DFT results

Within DFT (PBEsol), ZrSe in Cmcm is found to have a N(E) within ~0.4 eV of E_F of 0.373 states/eV per atom and a relative energy vs. the P-6m2 polymorph of 62.31 meV/atom.
Within r2SCAN meta-GGA, hexagonal MgB2 is found to have a N(E) within ~0.4 eV of E_F of 0.218 states/eV per atom.
Within HISS, HfMoGe in Pnma (-1% biaxial strain in the (010) plane) is found to have a N(E) within ~0.4 eV of E_F of 0.278 states/eV per atom, a strain-induced change in total energy of 2.808 meV/atom and a mean biaxial stress (tension positive) of -2.847 GPa.
In the lab, Fe2As (P4/nmm) shows an ordered moment of 2.05 μB (for Fe, 290 K, Fe II site). Fe2As in P4/nmm was studied in DFT-LDA, where its N(E) within ~0.4 eV of E_F equals 1.166 states/eV per atom, its spin polarization near the Fermi level equals -31.07 % and its highest spin moment of any atom equals 2.462 μ_B.
PdAgSn4 in P4/mmm was studied in WC, where its N(E) within ~0.4 eV of E_F equals 0.469 states/eV per atom.
Ir4Ni2AlIn5 in I4/mmm was studied in HSE06 hybrid DFT, where its N(E) within ~0.4 eV of E_F equals 0.205 states/eV per atom.
Within HSE06 hybrid DFT, La6Sb3Se2S in C2/m (-1.5% uniaxial strain along [010]) is found to have a N(E) within ~0.4 eV of E_F of 0.345 states/eV per atom, a strain-induced change in total energy of 3.585 meV/atom and a stress along the uniaxial loading direction (positive for tension) of -2.550 GPa.
Within DFT-LDA, Au5Ge in P-1 is found to have a N(E) within ~0.4 eV of E_F of 0.337 states/eV per atom.